When the Zr(Hf)–N(i) center in monoclinic hafnia (P2_1/c) (charge +3, atom: O with 1 N at 1.44 Å and 3 Hf at 2.24 to 2.60 Å, 1.4 Å from the defect) is calculated with r²SCAN, the ground-state partial charge on oxygen from Bader analysis is -0.88 e and the change in O Bader charge relative to the perfect crystal is 0.47 e.
When Ge on Si's site next to interstitial Cu in α-quartz SiO2 (P3221) (charge +1) is calculated with r²SCAN, the O Bader charge (one atom, 3.2 Å from the defect center) is -1.58 e, the O Bader charge (one atom, 3.3 Å from the defect center) is -1.63 e, the O Bader charge (one atom, 3.4 Å from the defect center) is -1.63 e, the Si Bader charge (one atom, 3.4 Å from the defect center) is 3.25 e, the O Bader charge (one atom, 3.6 Å from the defect center) is -1.63 e and the Si Bader charge (one atom, 3.9 Å from the defect center) is 3.26 e.
We ran r2SCAN on r2SCAN+rVV10 geometries on an O atom (bonded to C, and to Al of the surface; accepting an H bond from O) of intact adsorbed acetylacetone (enol) on clean α-Al2O3(1-102) slab (coverage = 0.82/nm2) (remark: at best metastable, as a reacted form is lower) and found that its Bader effective charge of oxygen in the ground state is -1.30 e, its Q_Bader of O (final state, incl. core-hole charge) is -0.79 e and its increase in the adsorbate's Bader electron population with the core hole (an overestimate of the charge transfer) is 0.20.